gas-phase oxidative addition Ir(hfac)(CO)2 + N2H4 → Ir(hfac)(NH2)2(CO)2, hfac: hexafluoroacetylacetonate by transition-state theory with Eckart tunneling on PW6B95-D3(BJ)//ωB97X-D3(BJ) (remark: the same calculation in ωB97M-V missed its lab check on rates; spin-contaminated; may be far slower at low pressure) => log10 of the rate constant in cm³ molecule⁻¹ s⁻¹ (100 °C, high-pressure limit) -38.8, log10 of the rate constant in cm³ molecule⁻¹ s⁻¹ (200 °C, high-pressure limit) -33.7, log10 of the rate constant in cm³ molecule⁻¹ s⁻¹ (300 °C, high-pressure limit) -30.3, log10 of the rate constant in cm³ molecule⁻¹ s⁻¹ (400 °C, high-pressure limit) -27.8
vapor-phase ligand metathesis of SiHCl3 with BBr3 giving SiHBrCl2 and BBr2Cl by transition-state theory with Eckart tunneling on PBE0-D3(BJ)//ωB97X-D3(BJ) (remark: not checked against measurements) => log10 of the rate constant in cm³ molecule⁻¹ s⁻¹ (100 °C, high-pressure limit) -30.5, log10 of the rate constant in cm³ molecule⁻¹ s⁻¹ (200 °C, high-pressure limit) -27.2, log10 of the rate constant in cm³ molecule⁻¹ s⁻¹ (300 °C, high-pressure limit) -25.1, log10 of the rate constant in cm³ molecule⁻¹ s⁻¹ (400 °C, high-pressure limit) -23.5
formation of Nb(CH2)(CH3)2Cl2 and H2 from Nb(CH3)3Cl2 and a free H atom via gas-phase abstraction by transition-state theory with Eckart tunneling on CCSD(T)//ωB97X-D3(BJ) (remark: not checked against measurements; its basis overbinds saddles with such heavy atoms, so the barrier is probably too low) => log10 of the rate constant in cm³ molecule⁻¹ s⁻¹ (100 °C, high-pressure limit) -14.0, log10 of the rate constant in cm³ molecule⁻¹ s⁻¹ (200 °C, high-pressure limit) -13.3, log10 of the rate constant in cm³ molecule⁻¹ s⁻¹ (300 °C, high-pressure limit) -12.7, log10 of the rate constant in cm³ molecule⁻¹ s⁻¹ (400 °C, high-pressure limit) -12.3
the gas-phase ligand exchange Ti(CH3CH(CH3)O)4 + Si2H6 → TiH(CH3CH(CH3)O)3 + CH3CH(CH3)OSiH2SiH3 by transition-state theory with Eckart tunneling on ωB97M-V//ωB97X-D3(BJ) (remark: not checked against measurements) => log10 of the rate constant in cm³ molecule⁻¹ s⁻¹ (100 °C, high-pressure limit) -22.7, log10 of the rate constant in cm³ molecule⁻¹ s⁻¹ (200 °C, high-pressure limit) -21.3, log10 of the rate constant in cm³ molecule⁻¹ s⁻¹ (300 °C, high-pressure limit) -20.3, log10 of the rate constant in cm³ molecule⁻¹ s⁻¹ (400 °C, high-pressure limit) -19.6